{"formula": "wurtzite BeO alloyed with Mg at 8.33% of the cation sites", "case": "no applied stress, one SQS realization with cell contents Be₄₄Mg₄O₄₈, uniformly poled (one domain)", "xc": "r2SCAN+rVV10", "remark": "not checked against measurements", "piezoelectric stress coefficient e33 [C/m2]": 0.72, "piezoelectric stress coefficient e31 [C/m2]": -0.31, "piezoelectric stress coefficient e15 [C/m2]": -0.10, "clamped-film piezoelectric coefficient e31,f [C/m2]": -0.49}
{"formula": "amorphous phase of In-Ga-Zn-O with 4:1:1 cation stoichiometry", "case": "In atom (bonded to 6 O; 3.58 Å from the defect) at an O vacancy holding two H (charge 0; as two H on metals; the missing O was bonded to 3 In and 1 Zn; nearest metals In at 2.1 Å, In at 2.1 Å, In at 2.1 Å, In at 3.3 Å and In at 3.8 Å)", "xc": "LAK on r2SCAN geometries", "remark": "such values missed their lab check, which had only other elements; a learned potential made the glass; includes a lasting rearrangement of the glass", "¹¹⁵In quadrupolar coupling constant C_Q [MHz]": 126}
{"formula": "AlN(0001) with 3/4 ML NH₂ and 1/4 ML NH₃ on the top-layer Al atoms", "case": "reaction N-H* + MoOF4 → N-MoF4(OH)*, 1.00 nm² surface unit cell", "xc": "r2SCAN+rVV10", "remark": "other bonds change too; the polar slab has an unscreened field", "d_TS(H–O) of the bond formed in the reaction [Å]": 1.25, "d_TS(Mo–N) of the bond formed in the reaction [Å]": 1.83, "d_TS(N–H) of the bond cleaved in the reaction [Å]": 1.24, "lower bound on the imaginary frequency along the reaction coordinate at the transition state [cm⁻¹]": 960}
{"formula": "second transition state in the aqueous cleavage of the Ge-O bond of GeCl3-OGeH3 (a cluster model of GeO2) by H2O2 (keeping its O-O bond)", "case": "3 further explicit waters, etchant at 1 mol/L, associative path; at this point: H transfer", "xc": "B3LYP-D4/C-PCM", "germanium–oxygen separation along the bond to the leaving group [Å]": 1.781, "unsigned wavenumber of the imaginary mode [cm⁻¹]": 474}
{"formula": "amorphous In-Ga-O with In:Ga = 1:2", "case": "Ga atom (bonded to 5 O; to 4 O without the defect; 2.91 Å from the defect) at interstitial H (charge -1; as a hydroxyl; nearest metals In at 2.6 Å, In at 2.7 Å, Ga at 2.9 Å, Ga at 3.0 Å and Ga at 3.2 Å)", "xc": "HSE06 on r2SCAN geometries", "remark": "such values missed their lab check; a learned potential made the glass; metals trap two of the electrons, and in HSE06 such forms are almost never as stable as charge +1; includes a lasting rearrangement of the glass; the sign means little, as η is near 1", "C_Q (e²qQ/h) of ⁷¹Ga [MHz]": 17.2}
{"formula": "gas-phase dissociative electron attachment e⁻ + Ru(EtCp)Et → RuEt⁻ + EtCp", "xc": "B2GP-PLYP-D3(BJ)//ωB97X-D3(BJ)", "remark": "not checked against measurements", "thermodynamic energy threshold E_thr at 0 K [eV]": 4.04}
{"formula": "scandium monogermanide", "sg": "Cmcm", "case": "r²SCAN geometry, c < a < b setting", "xc": "LAK", "a-axis ρ₀λ figure of merit in the constant-mean-free-path approximation [×10⁻¹⁶ Ω m²]": 51.0, "resistivity–mean free path product for transport along b, constant-λ approximation [×10⁻¹⁶ Ω m²]": 28.9, "ρ₀λ product along c (constant mean free path approximation) [×10⁻¹⁶ Ω m²]": 7.38, "ρ_0λ from the directionally averaged conductivity in the constant-mean-free-path approximation [×10⁻¹⁶ Ω m²]": 15.8}
{"formula": "reaction Ni(EtCp)* + H* → Ni* + EtCpH* on Si-terminated NiSi2(111)", "case": "EtCpH: 1-ethylcyclopentadiene", "xc": "RPBE//rev-vdW-DF2", "remark": "this method puts whole depositions too far uphill", "ΔE_r (each adsorbed species calculated separately) [eV]": 0.10}
{"formula": "germanium", "sg": "Fd-3m", "case": "ordered alloy with Si on 1 of 8 Ge sites, Ge₇Si (P-43m), uncharged cell, stretched in the [111] direction with all other strains free to relax", "xc": "HSE06 on r2SCAN geometries", "remark": "not checked against measurements; a rough estimate, from a coarse k-mesh; earlier instabilities weren't tested", "ideal tensile strength (ITS) estimate at the critical strain from r2SCAN [GPa]": 16.5}
{"formula": "the gas-phase dissociation ScCl2(SMe) → ScCl2 + SMe", "xc": "PBE0-D3(BJ)//ωB97X-D3(BJ)", "remark": "not checked against measurements", "ΔE_diss(0 K) [eV]": 3.74}
{"formula": "a free-standing (001) film of 8 cation layers cut from polar orthorhombic (Pca21) Hf0.5Zr0.5O2", "case": "polar axis c, Hf and Zr in alternate planes, with 1 × (OH⁻ added on the positive face and H⁺ added on the negative face) per 26 Å² cell", "xc": "r2SCAN+rVV10", "remark": "not checked against measurements", "cation interlayer distance d_7,8, counted from the positive polar face [Å]": 2.499}
{"formula": "a-SiO₂ with 4.1 Si-CH₃ groups/nm²", "case": "etch step (*O)3Si(CH3) + HF(g) + NH3(g) → (*O)3SiF + CH4(g) + NH3(g) (HF replacing CH3, with NH3 as the proton's relay), reacting Si initially has nearest neighbors O at 1.61, 1.64 and 1.66 Å and C at 1.84 Å and loses its bond to the one at 1.84 Å, 1.45 nm² cell", "xc": "RPBE//r2SCAN+rVV10", "remark": "not checked against measurements; may include the release of crowding strain; one patch of a glass that a learned potential made; one site of one small amorphous model", "reaction energy ΔE_r (free reactants → free products) [eV]": -1.69, "reaction energy from separated reactants to adsorbed products [eV]": -1.62, "total desorption energy of the two gaseous products [eV]": -0.06}